Simulation summary

Q: What does band alignment in G0W0 (on r2SCAN's bands) give for a (001) slab of RbAl3Sb2Te2 (space group I-4m2, No. 119)?
A: The E_vac − E_VBM at the G0W0 level is 2.86 eV and the G0W0 electron affinity of the most stable surface is 0.53 eV.

Task: estimate the band alignment in G0W0 (on r2SCAN's bands) result for the (100) surface of Cs3AsSe3 (space group P213).
Answer: E_vac − E_VBM at the G0W0 level 5.01 eV and G0W0 electron affinity of the most stable surface 1.16 eV

Task: estimate the band alignment in G0W0 (on r2SCAN's bands) result for a (001) slab of La2O2Te (lanthanum oxytelluride) (space group I4/mmm, No. 139).
Answer: E_vac − E_VBM at the G0W0 level 6.99 eV and EA (G0W0) 3.71 eV

Task: estimate the band alignment in G0W0 (on r2SCAN's bands) result for a (100) slab of PbGaF7 (space group P2_1, No. 4).
Answer: E_vac − E_VBM at the G0W0 level 13.54 eV and G0W0 electron affinity of the most stable surface 8.75 eV

Q: What does band alignment in G0W0 (on r2SCAN's bands) give for the (0001) surface of GaO (space group R-3m)?
A: The E_vac − E_VBM at the G0W0 level is 7.50 eV and the G0W0 electron affinity of the most stable surface is 5.22 eV.

Q: What does band alignment in G0W0 (on r2SCAN's bands) give for a (0001) slab of Sr3(AsO4)2 (strontium arsenate) (space group R-3m, No. 166) (atoms: as cut)?
A: The E_vac − E_VBM at the G0W0 level is 5.58 eV and the EA (G0W0) is -1.81 eV.

Q: What does band alignment in G0W0 (on r2SCAN's bands) give for the (010) surface of La2GaN3 (space group C2/c) (remark: about 1.5 eV more on a face of like energy)?
A: The E_vac − E_VBM at the G0W0 level is 3.04 eV and the EA (G0W0) is 0.37 eV.

Q: What does band alignment in G0W0 (on r2SCAN's bands) give for a (0001) slab of SmBr2F (space group R3m, No. 160) (remark: 4f levels left out)?
A: The E_vac − E_VBM at the G0W0 level is 9.27 eV and the G0W0 electron affinity of the most stable surface is 2.91 eV.

Q: What does band alignment in G0W0 (on r2SCAN's bands) give for the (001) surface of NbO(PO4) (space group P4/n)?
A: The E_vac − E_VBM at the G0W0 level is 10.64 eV and the G0W0 electron affinity of the most stable surface is 5.04 eV.

Task: estimate the band alignment in G0W0 (on r2SCAN's bands) result for a (10-14) slab of TlIn2(BO3)3 (space group P-3c1, No. 165).
Answer: E_vac − E_VBM at the G0W0 level 8.82 eV and G0W0 electron affinity of the most stable surface 4.64 eV

Task: estimate the band alignment in G0W0 (on r2SCAN's bands) result for the (001) surface of BaTiN2 (space group P4/nmm).
Answer: E_vac − E_VBM at the G0W0 level 2.47 eV and G0W0 electron affinity of the most stable surface 0.62 eV

Q: What does G0W0@r2SCAN, with the vacuum from r2SCAN give for the (001) surface of Sr4Nd4Ga3AlO16 (space group C2) (against: CdTe) (remark: 4f levels left out)?
A: The E_vac − E_VBM at the G0W0 level is 5.75 eV and the EA (G0W0) is -0.14 eV.